Simulation summary

According to PBEsol, zirconium silicon selenide (P4/nmm) has a shear modulus of 81 GPa and a Young's modulus of 197 GPa.
According to r2SCAN+rVV10, ZnBe₃Se₄ (zinc beryllium selenide) (Pmn2₁) has a shear modulus of 48 GPa and a Young's modulus of 118 GPa.
At the r2SCAN level, tantalum monoboride (Pnma) shows a shear modulus of 227 GPa and a Young's modulus of 544 GPa.
At the r2SCAN level, cobalt monoboride (Pnma) shows a shear modulus of 165.1 GPa and a Young's modulus of 424 GPa.